- EtOH adsorbed on bare MgO(100), coverage 0.71 per nm², intact: r2SCAN+rVV10 length of the shortest adsorbate-to-surface O-Mg bond 2.18 angstrom, shortest H···O hydrogen-bond distance in O-H···O, adsorbate as donor 1.76 angstrom, largest change in O-H bond length on adsorption 0.034 angstrom